Simulation summary

Within r2SCAN, a neutral cobalt monovacancy (next to 6 Co, 1 Mo and 5 W) in W2MoCo3 (Pmm2) (36-atom cell) is found to have an average nearest-neighbor outward relaxation at the defect site of -0.029 Å and a largest displacement magnitude among host-lattice atoms of 0.108 Å.
Within HSE12s, CsRbHCl(11-20) (R3m) (9.1 Å film) is found to have a theoretical band gap of 3.5 eV.